DFT results

Q: What does PBE+D3(BJ) give for Sn₂Re₂S₇Se [P3m1] (+2% (0001) biaxial strain)?
A: The lattice strain Δd/d0 of the (0001) planes is -0.802 %.